amorphous InGaZnO4 (cooled at 270 K/ps), O atom (bonded to 3 In and 1 Zn; 3.32 Å from the defect) at an O vacancy holding one H (charge +1; as H on metal; the missing O was bonded to 2 In and 2 Ga; nearest metals Ga at 1.8 Å, In at 2.1 Å, Ga at 2.3 Å, In at 2.5 Å and In at 3.6 Å) | LAK on r²SCAN geometries (remark: such values missed their lab check; a learned potential made the glass; the sign means little, as η is near 1) | quadrupole coupling C_Q of ¹⁷O -1.78 MHz